Within GGA-PBEsol, a neutral copper-site vacancy (4-fold site) in orthorhombic MgCu2O4 (space group Imma, No. 74) (periodic cell with 28 atoms) is found to have a density of states within about 0.4 eV of the Fermi level of 0.689 states/eV per atom, a spin polarisation near the Fermi level of -19.70 %, a net spin moment of the cell of 2.193 μB and a largest spin moment on one atom of 0.403 μB.